Calculated properties

* Ge<sub>4</sub>SeS<sub>3</sub> (space group P-1), Ru<sub>Ge</sub>, ordered-alloy cell, site 2i, S coordination number 3, mean interatomic distance to these S atoms 2.44 Å: r2SCAN+rVV10 Ru–S nearest-neighbour bond length for charge 0 2.37 Å, off-center displacement of Ru (charge state 0) 0.91 Å, Ru–S nearest-neighbour bond length for charge -1 2.36 Å, off-center displacement of Ru (charge state -1) 0.92 Å
* Zn<sub>4</sub>SeS<sub>3</sub> (space group P-43m), Ru<sub>Zn</sub>, ordered alloy: DD-RSH-CAM Ru–S nearest-neighbour bond length for charge +2 2.22 Å, off-center displacement of Ru (charge state +2) 0.01 Å, Ru–S nearest-neighbour bond length for charge +1 2.27 Å, off-center displacement of Ru (charge state +1) 0.17 Å, Ru–S nearest-neighbour bond length for charge 0 2.41 Å, off-center displacement of Ru (charge state 0) 0.09 Å